DFT results

DFT (r2SCAN) predicts that the (131) surface of NbIr5 [Cmmm] has a work function φ of 5.23 eV.
DFT (r2SCAN) predicts that a (10-10) slab of Nb2FeCo3 [P6_3/mmc] has a work function φ of 4.15 eV.